HfPtAg₂ (I4/mmm), in the HfPtPd₂ lattice; GGA-PBEsol; resistivity from phonons at 300 K (in the basal plane): 13.74 μΩ cm; resistivity from phonons at 300 K (along c): 32.23 μΩ cm; electron-phonon coupling constant λ: 0.269; electrons' mean free path at 300 K: 12.31 nm
Y2Se2Te (P-3m1); GGA-PBEsol; bulk modulus: 58 GPa
ZrSn₂S₃Se₃ (P3m1), +1% biaxial strain parallel to (0001); rVV10 (remark: without LO-TO splitting); highest zone-center phonon: 294 cm-1
Ni4GaAlSn2 (Pmmm); GGA-PBEsol; lowest optical phonon at the zone centre (negative if imaginary): 30.05 cm⁻¹
wurtzite-derived Mg₂PN₃; SOGGA11-X; computed smallest direct gap: 8.059 eV
Cu₂InGaTe₄ (I4̄2m), +1% biaxial strain parallel to (001); DFT-LDA; volume: 28.1 Å³/atom
Mg₅SSe₄ (Immm), under an applied pressure of 2 GPa; DD-RSH-CAM; computed band gap: 3.12 eV
A15 V₃Sn, under uniaxial strain of -1.5% in the [110] direction, other dimensions fixed; HSE06 hybrid DFT; density of states within about 0.2 eV of the Fermi level: 0.822 states/eV per atom; energy relative to the unstrained cell: 2.518 meV/atom; uniaxial stress, positive in tension: -3.611 GPa
CuTlGeS₄ (I4̄); r2SCAN meta-GGA; bulk modulus: 39 GPa
CsAlSeS (Ama2), under uniaxial strain of +1% in the [001] direction, other dimensions fixed; r2SCAN meta-GGA (remark: without LO-TO splitting); highest zone-center phonon: 500 cm-1
CdHgZn₂Se₄ (P3m1), [112̄0], [11̄00] shear strain component = +4.5%; HSE06 hybrid DFT; mean distance to the nearest neighbour: 2.535 Å; shortest distance from Cd to its first shell of neighbours: 2.616 Å; longest distance from Cd to its first shell of neighbours: 2.646 Å
Al₃BP₃Sb (Amm2); AK13; mean electronic relative permittivity: 7.914; long-wavelength refractive index (mean over directions): 2.813